## isolated neutral Te–Ba diatomic system, lowest electronic state found, relative to the separate atoms
scalar-relativistic ωB97M-V results
remark: not checked against measurements
two-body interaction energy at 0.8 Å separation: 800.8 eV
two-body interaction energy at 0.9 Å separation: 516.0 eV
two-body interaction energy at 1 Å separation: 338.4 eV
two-body interaction energy at 1.1 Å separation: 228.7 eV
two-body interaction energy at 1.2 Å separation: 158.8 eV
two-body interaction energy at 1.3 Å separation: 112.1 eV

## isolated neutral Zr–Mo diatomic system, lowest electronic state found, relative to the separate atoms
scalar-relativistic MP2 results
remark: not checked against measurements
two-body interaction energy at 0.5 Å separation: 2468.0 eV
two-body interaction energy at 0.6 Å separation: 1372.5 eV
two-body interaction energy at 0.7 Å separation: 822.5 eV
two-body interaction energy at 0.8 Å separation: 503.6 eV
two-body interaction energy at 0.9 Å separation: 304.7 eV
two-body interaction energy at 1 Å separation: 182.5 eV

## isolated neutral Li–Cl diatomic system, lowest electronic state found, relative to the separate atoms
scalar-relativistic LDA results
remark: not checked against measurements
two-body interaction energy at 0.25 Å separation: 853.0 eV
two-body interaction energy at 0.3 Å separation: 594.5 eV
two-body interaction energy at 0.35 Å separation: 422.3 eV
two-body interaction energy at 0.4 Å separation: 304.1 eV
two-body interaction energy at 0.45 Å separation: 222.1 eV
two-body interaction energy at 0.5 Å separation: 164.7 eV

## isolated neutral Sr–Ru diatomic system, lowest electronic state found, relative to the separate atoms
scalar-relativistic LDA results
remark: not checked against measurements
two-body interaction energy at 0.3 Å separation: 10093.8 eV
two-body interaction energy at 0.35 Å separation: 6811.8 eV
two-body interaction energy at 0.45 Å separation: 3416.8 eV
two-body interaction energy at 0.5 Å separation: 2444.1 eV
two-body interaction energy at 0.6 Å separation: 1357.9 eV
two-body interaction energy at 0.7 Å separation: 812.7 eV

## an isolated pair of neutral Br and La atoms, lowest electronic state found, relative to the separate atoms
scalar-relativistic LDA results
remark: not checked against measurements
two-body interaction energy at 0.3 Å separation: 11367.4 eV
two-body interaction energy at 0.35 Å separation: 7715.4 eV
two-body interaction energy at 0.4 Å separation: 5274.2 eV
two-body interaction energy at 0.45 Å separation: 3731.2 eV
two-body interaction energy at 0.5 Å separation: 2736.1 eV
two-body interaction energy at 0.6 Å separation: 1578.9 eV

## isolated neutral Si–P diatomic system, lowest electronic state found, relative to the separate atoms
scalar-relativistic MP2 results
remark: not checked against measurements
two-body interaction energy at 0.9 Å separation: 83.41 eV
two-body interaction energy at 1 Å separation: 56.56 eV
two-body interaction energy at 1.1 Å separation: 37.97 eV
two-body interaction energy at 1.2 Å separation: 24.41 eV
two-body interaction energy at 1.3 Å separation: 14.54 eV
two-body interaction energy at 1.4 Å separation: 7.591 eV

## isolated neutral Co–Hg diatomic system, lowest electronic state found, relative to the separate atoms
scalar-relativistic LDA results
remark: not checked against measurements
two-body interaction energy at 0.35 Å separation: 7663.5 eV
two-body interaction energy at 0.4 Å separation: 5208.8 eV
two-body interaction energy at 0.45 Å separation: 3667.9 eV
two-body interaction energy at 0.5 Å separation: 2646.9 eV
two-body interaction energy at 0.6 Å separation: 1410.9 eV
two-body interaction energy at 0.7 Å separation: 775.4 eV

## an isolated pair of neutral Mg and V atoms, lowest electronic state found, relative to the separate atoms
scalar-relativistic r2SCAN results
remark: not checked against measurements; r2SCAN's free V atom has a configuration that isn't the lowest in CCSD(T)
two-body interaction energy at 1.4 Å separation: 12.79 eV
two-body interaction energy at 1.5 Å separation: 8.844 eV
two-body interaction energy at 1.6 Å separation: 6.179 eV
two-body interaction energy at 1.8 Å separation: 3.011 eV
two-body interaction energy at 2 Å separation: 1.385 eV
two-body interaction energy at 2.2 Å separation: 0.370 eV

## an isolated pair of neutral Sr and Sb atoms, lowest electronic state found, relative to the separate atoms
scalar-relativistic r2SCAN results
remark: not checked against measurements
two-body interaction energy at 2.2 Å separation: 1.883 eV
two-body interaction energy at 2.4 Å separation: 0.176 eV
two-body interaction energy at 2.6 Å separation: -0.755 eV
two-body interaction energy at 2.8 Å separation: -1.224 eV

## isolated neutral Ar–In diatomic system, lowest electronic state found, relative to the separate atoms
scalar-relativistic Hartree-Fock results
remark: not checked against measurements
two-body interaction energy at 2 Å separation: 4.509 eV
two-body interaction energy at 2.2 Å separation: 2.469 eV
two-body interaction energy at 2.4 Å separation: 1.400 eV
two-body interaction energy at 2.6 Å separation: 0.812 eV
two-body interaction energy at 2.8 Å separation: 0.476 eV
two-body interaction energy at 3 Å separation: 0.279 eV

## an isolated pair of neutral Ca and Cu atoms, lowest electronic state found, relative to the separate atoms
scalar-relativistic Hartree-Fock results
remark: not checked against measurements
two-body interaction energy at 1.8 Å separation: 4.368 eV
two-body interaction energy at 2 Å separation: 2.396 eV
two-body interaction energy at 2.2 Å separation: 1.216 eV

## isolated neutral Sn–La diatomic system, lowest electronic state found, relative to the separate atoms
scalar-relativistic PBE0 results
remark: not checked against measurements
two-body interaction energy at 2.4 Å separation: -1.268 eV
two-body interaction energy at 2.6 Å separation: -2.007 eV

## isolated neutral K–Sn diatomic system, lowest electronic state found, relative to the separate atoms
scalar-relativistic CCSD(T) results
remark: not checked against measurements
two-body interaction energy at 2.2 Å separation: 2.172 eV
two-body interaction energy at 2.4 Å separation: 0.499 eV
two-body interaction energy at 2.6 Å separation: -0.483 eV
two-body interaction energy at 2.8 Å separation: -1.020 eV

## an isolated pair of neutral Zr and Ta atoms, lowest electronic state found, relative to the separate atoms
scalar-relativistic PBE0 results
remark: not checked against measurements
two-body interaction energy at 0.8 Å separation: 589.2 eV
two-body interaction energy at 0.9 Å separation: 355.8 eV
two-body interaction energy at 1 Å separation: 216.5 eV

## isolated neutral Mn–Se diatomic system, lowest electronic state found, relative to the separate atoms
scalar-relativistic r2SCAN results
remark: not checked against measurements
two-body interaction energy at 2 Å separation: -2.995 eV

## isolated neutral As–Sr diatomic system, lowest electronic state found, relative to the separate atoms
scalar-relativistic PBE0 results
remark: not checked against measurements
two-body interaction energy at 0.7 Å separation: 620.7 eV
two-body interaction energy at 0.8 Å separation: 375.3 eV
two-body interaction energy at 0.9 Å separation: 240.3 eV
two-body interaction energy at 1 Å separation: 159.1 eV
two-body interaction energy at 1.1 Å separation: 106.8 eV
two-body interaction energy at 1.2 Å separation: 71.64 eV

## isolated neutral Ga–Cs diatomic system, lowest electronic state found, relative to the separate atoms
scalar-relativistic ωB97M-V results
remark: not checked against measurements
two-body interaction energy at 0.3 Å separation: 10064.9 eV
two-body interaction energy at 0.35 Å separation: 6805.4 eV
two-body interaction energy at 0.4 Å separation: 4768.6 eV
two-body interaction energy at 0.45 Å separation: 3351.6 eV
two-body interaction energy at 0.5 Å separation: 2416.9 eV
two-body interaction energy at 0.6 Å separation: 1358.6 eV

## isolated neutral Zr–Re diatomic system, lowest electronic state found, relative to the separate atoms
scalar-relativistic r2SCAN results
remark: not checked against measurements; r2SCAN's free Zr atom has a configuration that isn't the lowest in CCSD(T); lacks spin-orbit coupling, which matters here
two-body interaction energy at 1.1 Å separation: 131.3 eV
two-body interaction energy at 1.2 Å separation: 78.10 eV
two-body interaction energy at 1.3 Å separation: 45.25 eV
two-body interaction energy at 1.4 Å separation: 24.84 eV
two-body interaction energy at 1.5 Å separation: 12.30 eV
two-body interaction energy at 1.6 Å separation: 4.834 eV

## isolated neutral Ru–Hg diatomic system, lowest electronic state found, relative to the separate atoms
scalar-relativistic r2SCAN results
remark: not checked against measurements
two-body interaction energy at 2.6 Å separation: -0.388 eV

## isolated neutral Ar–Se diatomic system, lowest electronic state found, relative to the separate atoms
scalar-relativistic Hartree-Fock results
remark: not checked against measurements
two-body interaction energy at 0.2 Å separation: 11303.9 eV
two-body interaction energy at 0.25 Å separation: 6917.0 eV
two-body interaction energy at 0.3 Å separation: 4488.9 eV
two-body interaction energy at 0.35 Å separation: 3080.0 eV
two-body interaction energy at 0.4 Å separation: 2217.2 eV
two-body interaction energy at 0.45 Å separation: 1635.4 eV

## isolated neutral V–Te diatomic system, lowest electronic state found, relative to the separate atoms
scalar-relativistic ωB97M-V results
remark: not checked against measurements
two-body interaction energy at 0.3 Å separation: 7715.4 eV
two-body interaction energy at 0.35 Å separation: 5208.3 eV
two-body interaction energy at 0.4 Å separation: 3657.5 eV
two-body interaction energy at 0.45 Å separation: 2656.6 eV
two-body interaction energy at 0.5 Å separation: 1962.6 eV
two-body interaction energy at 0.6 Å separation: 1074.9 eV

## isolated neutral Fe–Br diatomic system, lowest electronic state found, relative to the separate atoms
scalar-relativistic Hartree-Fock results
remark: not checked against measurements
two-body interaction energy at 2 Å separation: -1.230 eV

## isolated neutral Co–Hf diatomic system, lowest electronic state found, relative to the separate atoms
scalar-relativistic LDA results
remark: not checked against measurements
two-body interaction energy at 0.3 Å separation: 10588.3 eV
two-body interaction energy at 0.35 Å separation: 7000.2 eV
two-body interaction energy at 0.4 Å separation: 4713.5 eV
two-body interaction energy at 0.45 Å separation: 3265.1 eV
two-body interaction energy at 0.5 Å separation: 2326.5 eV
two-body interaction energy at 0.6 Å separation: 1242.7 eV

## isolated neutral Xe–Cs diatomic system, lowest electronic state found, relative to the separate atoms
scalar-relativistic ωB97M-V results
remark: not checked against measurements
two-body interaction energy at 0.35 Å separation: 10502.3 eV
two-body interaction energy at 0.4 Å separation: 7304.9 eV
two-body interaction energy at 0.45 Å separation: 5236.5 eV
two-body interaction energy at 0.5 Å separation: 3834.9 eV
two-body interaction energy at 0.6 Å separation: 2118.6 eV
two-body interaction energy at 0.7 Å separation: 1291.7 eV